Simulation summary

Compound & Space group & Case & Theory & Remark & Result \\
\hline
(110)-oriented NbBiO4 surface & Cmc21 & slab thickness = 11.3 Å & HLE17 & - & ionization potential (IP) 8.01 eV \\
GaFe4Sc & F-43m & neutral vacancy on the Sc sublattice (V_Sc), supercell of 24 atoms & PBEsol & - & density of states within about 0.4 eV of the Fermi energy 0.967 states/eV per atom; spin polarization near the Fermi level -9.26 %; total magnetic moment per cell 26.08 Bohr magnetons; largest single-site spin moment (m_max) 1.752 Bohr magnetons \\
(010)-oriented BiRuAs surface & P21/c & slab thickness = 12.9 Å & r2SCAN & - & E_vac − E_F 4.52 eV \\
Cd2LiAg2Au4 & Cm & - & LDA & - & density of states within about 0.4 eV of the Fermi energy 0.265 states/eV per atom \\
BiAg2SbSe4 & Imma & - & PET-MAD-S 1.6 (machine-learned potential) & - & E_form -0.27 eV atom⁻¹ \\
Pd12Ca & P6/mmm & substitutional Cd impurity at the Pd site (Cd_Pd) (15-fold site), 8.33% Cd-doped & r2SCAN & doubtful & density of states within about 0.4 eV of the Fermi energy 1.176 states/eV per atom \\
Pt2Ti2Se5Te3 & P3m1 & neutral vacancy on the Se sublattice (V_Se) (site 4 of 5), pure-element reservoirs, 36-atom supercell & LDA & doubtful: it includes the strain energy of another functional's geometry & formation energy E_f 2.29 eV \\
Al3Ga2Ba3 & P63/mmc & substitutional Li impurity at the Ga site (Li_Ga), 1-in-8 replacement & PBEsol & - & density of states within about 0.4 eV of the Fermi energy 0.507 states/eV per atom \\
(010)-oriented Ag3O4 surface & P21/c & slab thickness = 4.6 Å & r2SCAN & - & E_vac − E_F 6.46 eV \\
MnBiSe2I & C2/m & Hf substituting for Bi, 1 in 6 & PBEsol & not the ground state & total magnetic moment per cell 29 Bohr magnetons; largest single-site spin moment (m_max) 4.356 Bohr magnetons \\
B1 BaO & - & substitutional Si impurity at the O site (Si_O), 1-in-27 replacement & r²SCAN+D3(BJ) & - & energy of substitution 8.67 eV \\
Zn5Zr2Sc & I4/mmm & - & HSE06 & doubtful: it includes the strain energy of another functional's geometry & E_form -0.29 eV atom⁻¹ \\
Ta3V3N10 & Amm2 & - & r2SCAN & - & calculated density 7.363 g/cc; avg. NN distance r_NN 1.906 Å; length of lattice vector a 9.964 Å; unit-cell edge length b 3.835 Å; c lattice constant 9.865 Å; mean interatomic distance between tantalum and its 6 nearest neighbouring atoms 2.063 Å \\
(11-20)-oriented LiGeBiTe3 surface & P3m1 & slab thickness = 4.3 Å & PET-OMat-S (machine-learned potential) & - & E_surf 0.15 J m⁻² \\
(110)-oriented Ag2W5 surface & C2/m & slab thickness = 8.7 Å & HISS & doubtful: it includes the strain energy of another functional's geometry & E_surf 3.12 J m⁻² \\
TiAg2Li2S4 & I-42m & - & MS0 & - & computed largest energy gap near the Fermi level 1.846 eV; computed energy separation between the highest filled and lowest empty states 1.846 eV \\
(100)-oriented BiSc5Se4 surface & Immm & slab thickness = 7.8 Å & PBEsol & - & density of states within about 0.2 eV of the Fermi energy 0.648 states/eV per atom \\
BiSc2SbTe6 & Cm & - & HSEsol & - & computed direct band gap 1.283 eV \\
Nb2NiS6 & C2/m & neutral vacancy on the S sublattice (V_S) (next to 2 Nb and 1 Ni), pure-element reservoirs, 27-atom supercell & LDA & doubtful: it includes the strain energy of another functional's geometry & formation energy E_f 2.54 eV \\
SrIrCuZn & R3m & (11-20) surface, 10.7 Å film & r2SCAN & - & E_vac − E_F 3.48 eV \\
InZnRbAs2 & C2/m & - & PET-OMAD-S (machine-learned potential) & without LO-TO splitting & highest Γ-point phonon frequency 219 cm-1 \\
tavorite CoLiSO4F & - & - & B1WC & - & computed largest energy gap near the Fermi level 3.504 eV; computed energy separation between the highest filled and lowest empty states 3.504 eV; largest single-site spin moment (m_max) 2.746 Bohr magnetons \\
B2 AlPd & - & - & AM05 & doubtful & density of states within about 0.4 eV of the Fermi energy 0.341 states/eV per atom \\
MgAg2Ga5 & Pbam & neutral Ag vacancy, 32-atom cell, from the pure elements & MACE-MPA-0 (machine-learned potential) & - & formation energy E_f 0.02 eV \\